ordered ZnTe0.125Se0.25S0.625 in I-4, No. 82 (start: r²SCAN) was studied in G0W0@r2SCAN, where its minimum over k of Ec(k) − Ev(k) in r2SCAN-based G0W0 equals 3.05 eV and its smallest vertical gap minus band gap by single-shot GW on r2SCAN orbitals equals 0.00 eV.